1. NbSiC2(11-20) slab [R3m], d_slab = 6.4 Å: DFT-PBEsol valence band maximum below the vacuum level 4.15 eV
2. ferroelectric orthorhombic HfO2(100) slab, d_slab = 7.9 Å: DFT (LDA) valence band maximum below the vacuum level 7.43 eV
3. In3NAs2(100) slab [Imm2], d_slab = 6.0 Å: WC valence band maximum below the vacuum level 5.01 eV
4. CdZnNBr(11-20) slab [R3m], d_slab = 3.5 Å: SCAN valence band maximum below the vacuum level 4.62 eV
5. RbCd4As3(11-20) slab [R-3m], d_slab = 8.9 Å: DFT-r2SCAN valence band maximum below the vacuum level 4.26 eV
6. SnPt2S6, two-dimensional crystal: HSE03 valence band maximum below the vacuum level 6.62 eV
7. Sn2Ge2SeS7, two-dimensional crystal: PBE+D3+SOC (remark: doubtful) valence band maximum below the vacuum level 6.40 eV
8. InGaSSe [P3m1], two-dimensional crystal, thickness of 4 layers: DFT (LDA) valence band maximum below the vacuum level 5.79 eV
9. Ga4SeS3 [Cm], sheet, 2 layers: r2SCAN+D3(BJ) (remark: doubtful) valence band maximum below the vacuum level 6.11 eV
10. CdPbSTe(11-20) slab [R3m], d_slab = 6.3 Å: HSE06@PBE valence band maximum below the vacuum level 5.45 eV
11. ordered Ge0.5Si0.5O2(001) slab [P2_1], d_slab = 7.1 Å: HSE06@PBE valence band maximum below the vacuum level 9.51 eV
12. Bi2Te3 [R-3m], two-dimensional crystal, thickness of 3 layers: HSE06@PBE valence band maximum below the vacuum level 5.03 eV [lab value: Bi2Te3 (R-3m): ionisation energy 5.3 eV (photoemission threshold)]